First-principles data

formula; space group; functional; calculated Eg [eV]
La2Si3O9; P-1; r2SCAN+rVV10; 5.09